Computed values

Q: What does DFT (r2SCAN) give for a (11̄0) slab of Na₆(BO₄)(BO₃) (space group No. 2) (remark: perhaps lowered by a distortion)?
A: The surface energy γ is 0.50 J m⁻².

Task: estimate the DFT (r2SCAN) result for the (110) surface of NbMnCo2 (space group Fm-3m).
Answer: surface energy γ 2.64 J m⁻²